DFT results

r2SCAN+rVV10 predicts that the band of the Si-N stretch of N bonded to two C and Si (mixed with the motion of the slab's own bonds; symmetric N-C stretch of CH3 bonded to N; one mode per cell) at the reacting site after the step SiMe3(NMe2) → SiMe3* + NMe2* on p(2×2) buckled-dimer reconstruction of clean Si(100) (supercell cross-section 1.2 nm²) (remark: not checked against measurements; this method's intensities are noisy on Si and Ge, and weak ones by twofold or more; the product may have lower forms) has a per-cell infrared absorption intensity for light polarized normal to the surface of 3.5 km/mol.
r2SCAN+rVV10 predicts that the band of the symmetric C-H stretch of CH2 bonded to C and N (one mode per cell) at the reacting site after the step O-H* + O-Hf(NEtMe)3* → (O)2Hf(NEtMe)2* + HNEtMe (earlier: Hf(NEtMe)4 binds at O-H and loses NEtMe as HNEtMe) on amorphous SiO2 with 4.1 OH per nm² (1.5 nm² cell) (remark: not checked against measurements; one small patch, and a learned potential made the glass; the product may have lower forms) has a per-cell infrared absorption intensity for light polarized normal to the surface of 18 km/mol.
PBEsol predicts that the band of the skeletal bend at Mo bonded to five C and O (mixed with the skeletal bend at C bonded to Mo and O; skeletal bend at O bonded to C and Hf; the 2nd highest in wavenumber of 3 such; 2 modes per cell) at the reacting site after the step Mo(CO)6 → Mo(CO)5* + CO on hydroxylated monoclinic HfO2(-111), with 2.3 terminal OH and 2.3 bridging OH per nm² (1.3 nm² cell) (remark: not checked against measurements; the product may have lower forms; rough, from few k-points) has an IR intensity per cell summed over both in-plane directions of 110 km/mol.
PBEsol gives the band of the rock of NH2 bonded to Si (2 modes per cell) at the reacting site before the step N-H* + SiMe2(NMe2)2 → N-SiMe2(NMe2)* + HNMe2 on β-Si3N4(0001) surface terminated with 6.0 NH2 and 6.0 NH per nm² (supercell cross-section 1.5 nm²) (remark: not checked against measurements; less sure, as it couples to atoms that were held; rough, from few k-points) an IR intensity per cell summed over both in-plane directions of 300 km/mol.
PBEsol gives the band of the bend of CH bonded to two C and Hf (the 5th highest in wavenumber of 8 such; 2 modes per cell) at the reacting site after the step O-H* + Hf(MeCp)2Me(OMe) → O-Hf(MeCp)2(OMe)* + CH4 on hydroxyl-terminated α-Al2O3(0001) (15.3 μ-OH/nm²) (supercell cross-section 1.4 nm²) (remark: not checked against measurements; the product may have lower forms; rough, from few k-points) an IR intensity per cell summed over both in-plane directions of 12 km/mol.
r2SCAN+rVV10 predicts that the band of the antisymmetric N-H stretch of NH2 bonded to Al (one mode per cell) at the reacting site after the step N-H* + Hf(NEtMe)4 → N-Hf(NEtMe)3* + HNEtMe on AlN(10-10) with NH2 and H coadsorbed one per site on all first-layer Al and N atoms respectively (supercell cross-section 0.9 nm²) (remark: not checked against measurements; noisy force constants; the product may have lower forms) has a per-cell infrared absorption intensity for light polarized normal to the surface of 0.6 km/mol.